Computed values

Al2 As6 Ga3 In1 (space group P3m1)
functional: HSE06@PBE
computed VBM–CBM gap: 1.0 eV

KBiO3 (space group R-3c)
functional: PBE0@PBE
remark: doubtful: the step to a band edge, which was taken from another method's bands, may not hold here
computed VBM–CBM gap: 1.0 eV
measured: KBiO3 (phase not stated): band gap 2.04 eV

wurtzite AlP (space group P63mc), +2% uniaxial strain along [1-100]
functional: WC
computed VBM–CBM gap: 1.7 eV
measured: unstrained AlP (phase not stated): band gap 2.45 eV (approximate)

anatase TiO2 (space group I41/amd), +2.4% biaxial strain in the (001) plane, other dimensions held
functional: PBE0
computed VBM–CBM gap: 4.2 eV
measured: unstrained TiO2 (anatase, I41/amd): band gap 3.2 eV

Au1 Cl4 In1 (space group C2/m), in the unit cell of AgInCl4
functional: PBE+D3(BJ)
computed VBM–CBM gap: 0.9 eV

Ga2S3 (gallium(III) sulfide) (space group R-3c)
functional: AM05
computed VBM–CBM gap: 0.5 eV
measured: Ga2S3 (Cc): band gap 3.2 eV

WO3 (space group Pm-3m), +0.8% biaxial strain in the (001) plane
functional: PBEsol
computed VBM–CBM gap: 0.5 eV
measured: unstrained WO3 (P21/c): band gap 2.7 eV

Al1 B4 Zr1 (space group Pmmm), +1% biaxial strain parallel to (001)
functional: PBE
computed VBM–CBM gap: 0.0 eV

Al2 S1 Se1 (space group P-6m2)
functional: HSE06@PBE
computed VBM–CBM gap: 2.0 eV

AuIn2 (space group C2/m)
functional: PBEsol
computed VBM–CBM gap: 0.0 eV
measured: AuIn2 (Fm-3m): band gap 0 eV (a metal, no gap)

In1 N3 Sc1 Y1 (space group I4mm), +2% biaxial strain parallel to (100)
functional: HSE03
computed VBM–CBM gap: 1.5 eV

Ga1 Na1 Se1 Te1 (space group P6_3mc)
functional: PBE+D3
computed VBM–CBM gap: 0.0 eV

Re1 S3 Se1 W1, two-dimensional structure, uniaxial strain of +3% in the sheet plane, transverse to the shortest primitive vector
functional: rev-vdW-DF2
computed VBM–CBM gap: 0.0 eV

Al1 B1 P1 Sb1 (space group Pmm2)
functional: HSE06
computed VBM–CBM gap: 0.0 eV

In2O3 (indium oxide) (space group C2/m)
functional: revPBE
computed VBM–CBM gap: 0.8 eV
measured: In2O3 (cubic, Ia-3): band gap 2.8 eV

Hf1 O8 Zr3 (space group P-4m2), -1% [110] uniaxial strain
functional: revPBE
computed VBM–CBM gap: 4.2 eV